First-principles data

Cr<sub>3</sub>PtSe<sub>8</sub>, ultrathin sheet; r2SCAN meta-GGA; magnetic moment: 0.59 μB per atom
MnPdTe2 (P-3m1); DFT (PBEsol); magnetic moment: 0.89 μB per atom
tolbachite (CuCl2) (C2/m), sheet, 1 layer; PBE+D3(BJ); magnetic moment: 0.33 μB per atom
trigonal EuZn<sub>2</sub>PAs (P3m1); DFT (PBEsol); magnetic moment: 1.40 μB per atom